{"compound": "an extra Ti atom in organosilicate glass (SiCOH) with one methyl group to each Si", "system": "Fermi level at mid-gap", "method": "HSE06 on r2SCAN geometries", "remark": "not checked against measurements; the glass is a bond-switching model; a higher charge may be more stable; no lower charge was tried", "most stable charge state [e]": 1}
{"compound": "chlorine-passivated Si0.5Ge0.5(100)-2×1 surface (one Cl on each dimer atom)", "system": "Si atom (in H8NSi3; bonded to 2 H and N, and to Cl of the surface) of reacted trisilylamine (split into ClH8NSi3 (with Cl from the slab, with no bond to the surface) and H (on Ge)), coverage 0.82 per nm²", "method": "HSE06 ΔSCF on r2SCAN+rVV10 geometries", "remark": "its lab check passed, but had no case like this; one random arrangement of the alloy; other products may be lower", "core-level Si 2p3/2 binding energy (from the vacuum level of the adsorbate-free surface, calibrated to one measured line) [eV]": 107.22, "core-level Si 2p3/2 binding-energy shift (relative to the substrate's own line) [eV]": 1.78}
{"compound": "wurtzite Al0.75Sc0.25N with Si on 6.25% of the cation sites and compensating vacancies on 2.08% of the cation sites", "system": "(0001) film at +1% biaxial strain, one quasi-random Al32Sc12Si3N48 cell, lowest unconstrained path found for polarization reversal in 48 formula units", "method": "r2SCAN+rVV10", "volume per cation site (at the transition state) [Å³]": 22.54, "c/a ratio (at the transition state)": 1.524, "theoretical band gap (at the transition state) [eV]": 3.19}
{"compound": "indium gallium oxide (amorphous, 1 In per 2 Ga)", "system": "O atom (bonded to 2 In and 1 Ga; 3.98 Å from the defect) at an O vacancy holding one H (charge +1; as H on metal; the missing O was bonded to 2 In and 2 Ga; nearest metals Ga at 1.9 Å, In at 2.1 Å, In at 2.3 Å, Ga at 2.5 Å and Ga at 3.7 Å)", "method": "DFT (r2SCAN)", "remark": "such values missed their lab check; a learned potential made the glass; the structure isn't a minimum in HSE06", "quadrupole coupling C_Q of ¹⁷O [MHz]": 5.62, "field-gradient asymmetry η": 0.28}
{"compound": "beta-Ga2O3", "system": "Ca_Ga–Li_i complex, charge 0, on the Ga site with 6 O at 1.94 to 2.07 Å, atom: Li with 3 O at 1.74 to 1.80 Å and 3 Ga at 2.36 to 2.51 Å, part of the defect", "method": "PBEsol ΔSCF on r2SCAN geometries", "remark": "such values missed their lab check, which had only other elements", "core-level Li 1s binding-energy shift (relative to Li on Ga's site at charge -2) [eV]": 1.45}
{"compound": "platinum silicide (PtSi)", "space_group": "Pnma, No. 62", "system": "MnP-type structure, axes b < a < c, in shear on (010) along [001], other stresses relaxed", "method": "DFT (r2SCAN)", "remark": "in r2SCAN the structure is unstable, or nearly so, even before it's strained", "strain normal to the plane (at 19.2% shear strain) [%]": 6.7, "strain normal to the plane (at 21% shear strain) [%]": 6.3}
{"compound": "indium zinc oxide (amorphous, 1 In per 2 Zn)", "system": "84 O atoms, defect-free, quenched sample 4", "method": "DFT (r2SCAN)", "remark": "not checked against measurements; a learned potential made the glass", "mean initial-state O 1s binding-energy shift (of the 6 bonded to 2 In and 1 Zn, relative to the mean of all) [eV]": -0.16, "mean initial-state O 1s binding-energy shift (of the 27 bonded to 2 In and 2 Zn, relative to the mean of all) [eV]": 0.04, "mean initial-state O 1s binding-energy shift (of the 4 bonded to 3 In and 1 Zn, relative to the mean of all) [eV]": 0.06, "mean initial-state O 1s binding-energy shift (of the 3 bonded to 4 In, relative to the mean of all) [eV]": 0.27, "mean initial-state O 1s binding-energy shift (of the 5 bonded to 1 In and 2 Zn, relative to the mean of all) [eV]": -0.46, "mean initial-state O 1s binding-energy shift (of the 28 bonded to 1 In and 3 Zn, relative to the mean of all) [eV]": 0.02}
{"compound": "Ga on W's site in amorphous W4N", "system": "mean over sites", "method": "DFT (r2SCAN)", "remark": "not checked against measurements; a learned potential made the glass; some hops end in hardly any well; sites were chosen for an easy hop of the host's atom", "barrier to hop into a neighbouring W vacancy [eV]": 0.40, "activation energy of the vacancy hop relative to W's own (barrier difference less binding) [eV]": -0.74}